DFT results

[transition-state theory on r²SCAN+rVV10] a-SiO2 with an OH site density of 4.1 sites/nm², reaction O-H* + Mo(NMe2)4 → O-Mo(NMe2)3* + HNMe2 (Mo(NMe2)4 = tetrakis(dimethylamido)molybdenum) at a full inhibitor layer of acetic acid (bound by AcOH + OH* → C2H3O2* + H2O; 3.4 per nm²), less one molecule per cell,, 1.45 nm² cell, gas at 10 Pa (remark: not checked against measurements; from a constrained structure, not a true saddle; one patch of a glass that a learned potential made; the slab has a lower form; with estimated vibrations): log10 of the net rate per site in s⁻¹, ignoring competing reactions (150 °C) = 1.1, log10 of the net rate per site in s⁻¹, ignoring competing reactions (250 °C) = -0.1, log10 of the net rate per site in s⁻¹, ignoring competing reactions (350 °C) = -0.8
[transition-state theory on r²SCAN+rVV10] bare W(110), reaction HfCp2Cl2 → C10H9Cl2Hf* + H* (by C-H scission; HfCp2Cl2 = dichlorobis(cyclopentadienyl)hafnium) at a full inhibitor layer of butanethiol (bound by BuSH → C4H9* + S* + ½ H2; 2.7 per nm²), 1.48 nm² cell, gas at 10 Pa (remark: not checked against measurements; assumes that the H is carried off; the inhibitors move aside, over an unknown barrier; with estimated vibrations): log10 of the net rate per site in s⁻¹, ignoring competing reactions (150 °C) = -12.3, log10 of the net rate per site in s⁻¹, ignoring competing reactions (250 °C) = -10.3, log10 of the net rate per site in s⁻¹, ignoring competing reactions (350 °C) = -9.0
[transition-state theory on r²SCAN+rVV10] amorphous Si3N4 surface with 4.3 NH2 nm⁻² and 4.3 NH nm⁻², reaction MoF6 → MoF5* + F* at a full inhibitor layer of acetic acid (bound by AcOH + NH2* → C2H3O2* + NH3; 4.3 per nm²), less one molecule per cell,, 1.16 nm² cell, gas at 10 Pa (remark: not checked against measurements; its edge-sharing tetrahedra may be unusually reactive; one patch of a glass that a learned potential made; the product can fall back, so it assumes a further step that takes 1 s; the slab has a lower form; with estimated vibrations): log10 of the net rate per site in s⁻¹, ignoring competing reactions (250 °C) = -1.4, log10 of the net rate per site in s⁻¹, ignoring competing reactions (400 °C) = -4.1, log10 of the net rate per site in s⁻¹, ignoring competing reactions (550 °C) = -5.9
[transition-state theory on rev-vdW-DF2//r²SCAN+rVV10] bare (0001) face of ruthenium, reaction [C4H9S]* + Ru(chd)(CO)3 → [C4H9S]Ru(chd)(CO)2* + CO (Ru(chd)(CO)3 = tricarbonyl(1,3-cyclohexadiene)ruthenium) at a full inhibitor layer of butanethiol (bound by BuSH → C4H9S* + ½ H2; 5.7 per nm²), less one molecule per cell,, 1.57 nm² cell, gas at 10 Pa (remark: not checked against measurements; from a constrained structure, not a true saddle; the final products' energy is unknown; the top may be a constrained point on the way into the layer; with estimated vibrations): log10 of the net rate per site in s⁻¹, ignoring competing reactions (150 °C) = -43.9, log10 of the net rate per site in s⁻¹, ignoring competing reactions (250 °C) = -35.9, log10 of the net rate per site in s⁻¹, ignoring competing reactions (350 °C) = -30.4